{"formula": "SiSbSe3", "sg": "R-3", "case": "two-dimensional crystal, 1 layer", "xc": "rVV10", "mean electron mass [electron masses]": 0.15}
{"formula": "Ca3SeC3", "sg": "P-6m2", "xc": "DFT-LDA", "mean electron mass [electron masses]": 1.16}
{"formula": "BaCaPb", "sg": "P4/nmm", "xc": "r²SCAN", "mean electron mass [electron masses]": 0.18}
{"formula": "Mg3SnSe4", "sg": "I-42m", "xc": "HSE", "remark": "doubtful", "mean electron mass [electron masses]": 0.57}
{"formula": "ordered Cu2GeSe2.5S0.5", "sg": "P1", "xc": "HSE", "mean electron mass [electron masses]": 0.11}
{"formula": "MgSn3O4", "sg": "C2/m", "case": "two-dimensional crystal, 1 layer", "xc": "r²SCAN+D3(BJ)", "mean electron mass [electron masses]": 0.75}
{"formula": "HfTiSnS6", "sg": "R3", "xc": "rVV10", "remark": "doubtful: the gap is so narrow that the bands may be inverted", "mean electron mass [electron masses]": 0.86}
{"formula": "Th2S2SeH2", "sg": "R-3m", "xc": "r²SCAN+rVV10", "mean electron mass [electron masses]": 0.74}
{"formula": "ZrMoWO8", "sg": "Cm", "xc": "rSCAN", "mean electron mass [electron masses]": 0.89}
{"formula": "SnAu2F8", "sg": "P-1", "case": "two-dimensional crystal, 2 layers", "xc": "HSE06+D3(BJ)", "mean electron mass [electron masses]": 2.45}
{"formula": "CsRbAuCl", "sg": "R3m", "xc": "GGA-PBEsol", "mean electron mass [electron masses]": 0.43}
{"formula": "In6TeS3Se2", "sg": "Cm", "xc": "r²SCAN+D3(BJ)", "mean electron mass [electron masses]": 0.15}
{"formula": "Rb2SrCr2O8", "sg": "R-3m", "xc": "SOGGA", "mean electron mass [electron masses]": 2.62}
{"formula": "Ag2TlAsS4", "sg": "I222", "xc": "GGA-PBEsol", "mean electron mass [electron masses]": 0.90}
{"formula": "ordered Cs0.5Rb0.5MnBr3", "sg": "P-6m2", "xc": "rSCAN", "remark": "not the ground state", "mean electron mass [electron masses]": 1.41}
{"formula": "Ba2Ca2SbBiS", "sg": "I4mm", "xc": "r²SCAN", "mean electron mass [electron masses]": 0.24}
{"formula": "ZrSnPtS6", "sg": "Cm", "case": "two-dimensional crystal, 1 layer", "xc": "rVV10", "mean electron mass [electron masses]": 0.96}
{"formula": "BiSbSeTe2", "sg": "R-3m", "case": "sheet, 2 layers", "xc": "PBEsol+D3", "mean electron mass [electron masses]": 0.08}
{"formula": "As2OSeS", "sg": "C2/m", "xc": "SOGGA", "mean electron mass [electron masses]": 0.37}
{"formula": "KRbCdCl2Br2", "sg": "Cmcm", "xc": "r²SCAN", "mean electron mass [electron masses]": 0.46}
{"formula": "germanium carbide (GeC)", "sg": "P4_2/mnm", "xc": "r²SCAN+D3(BJ)", "remark": "doubtful", "mean electron mass [electron masses]": 0.36}
{"formula": "InSbO3", "sg": "R-3", "xc": "rev-vdW-DF2", "mean electron mass [electron masses]": 1.36}
{"formula": "KRhSe2", "sg": "P-3m1", "xc": "optB88-vdW", "mean electron mass [electron masses]": 0.35}
{"formula": "TaVP2O10", "sg": "P4mm", "xc": "r²SCAN", "mean electron mass [electron masses]": 1.85}
{"formula": "TiSn3S8", "sg": "P2/m", "xc": "r²SCAN+D3(BJ)", "mean electron mass [electron masses]": 0.75}
{"formula": "ordered GaSe0.25S0.75", "sg": "Cm", "xc": "r²SCAN+D3(BJ)", "remark": "doubtful", "mean electron mass [electron masses]": 0.43}
{"formula": "TiSiC2", "sg": "R3m", "xc": "r²SCAN", "mean electron mass [electron masses]": 0.83}
{"formula": "Sc5AgSe6S2", "sg": "R3m", "xc": "GGA-PBEsol", "mean electron mass [electron masses]": 0.58}
{"formula": "ZrSHBr", "sg": "R3m", "xc": "DFT-LDA", "mean electron mass [electron masses]": 0.81}
{"formula": "Pb2Zr3O8", "sg": "C2/m", "xc": "vdW-DF3-opt1", "mean electron mass [electron masses]": 1.30}
{"formula": "Zn5CdS5Se", "sg": "P2", "xc": "r²SCAN", "mean electron mass [electron masses]": 0.18}
{"formula": "HgTl4S2", "sg": "P-1", "xc": "HISS+SOC", "remark": "doubtful", "mean electron mass [electron masses]": 0.22}